* Ca3EuBr8 (R-3m): r²SCAN+rVV10 n(Eu 5d) per atom summed over filled states 1.2, n(Eu 4f) per atom summed over filled states 7.0, centroid of the occupied Eu 4f PDOS (E_VBM = 0) -0.15 eV, n(Br 4p) per atom summed over filled states 5.6, centroid of the occupied Br 4p PDOS (E_VBM = 0) -4.73 eV
* RhPt3Sn4 (P2/m): r²SCAN ħω_p 6.68 eV, Fermi-surface rms average of vF 9.44 ×10⁵ m/s, ρ0 × λ 10.9 ×10⁻¹⁶ Ω m², lowest plasma frequency ωp 5.33 eV, maximum plasma frequency 7.57 eV, ρ0λ along the best axis 8.29 ×10⁻¹⁶ Ω m²
* Mg2RhIr5B2 (P4/mbm): r²SCAN dNN(Ir–B) 2.13 Å, dNN(Rh–Ir) 2.65 Å, dNN(Mg–B) 2.68 Å
* V2CuSn (P4/mmm): r²SCAN mean atoms-in-molecules (AIM) charge on V 0.64 e, mean atoms-in-molecules (AIM) charge on Cu -0.69 e, mean atoms-in-molecules (AIM) charge on Sn -0.59 e
* Ba4PdBi2Sb2 (C2/m): r²SCAN+rVV10 formation energy -1.01 eV atom⁻¹
* BaAuInSn2 (I4mm): r²SCAN theoretical Eg 0.00 eV
* C8H16Cl3N4S2Sb (P-1), 121Sb Mössbauer spectrum: r²SCAN+rVV10 antimony isomer shift referenced to InSb -7.03 mm/s, Sb Mössbauer quadrupole coupling constant e²qQ 8.66 mm/s, principal component of the electric field gradient at the antimony site -19.8 ×10²¹ V/m², asymmetry parameter η of the Sb EFG tensor 0.58
* Sr2PrCu2GaO7 (Ima2): r²SCAN+U mean atoms-in-molecules (AIM) charge on Sr 1.61 e, mean atoms-in-molecules (AIM) charge on Pr 2.20 e, mean atoms-in-molecules (AIM) charge on Cu 1.10 e, mean atoms-in-molecules (AIM) charge on Ga 1.85 e, mean atoms-in-molecules (AIM) charge on O -1.35 e
* Ra2Ca(BO3)2 (C2/m): r²SCAN me* at 8° from the ab-plane normal 0.28 m_e, electron mass transverse to that direction 0.53 m_e
* NiCuAu (Cmcm): r²SCAN total magnetic moment per atom 0.09 μ_B/atom
* K6H3ClF2 (C2/m): HSE06 theoretical Eg 4.64 eV
* TiMnAs (Pnma): r²SCAN shear modulus 82.9 GPa, modulus of elasticity 200 GPa, negative ratio of transverse to axial strain 0.21, density 6.74 g cm⁻³, bulk modulus B 114 GPa, elastic anisotropy (universal index) 0.32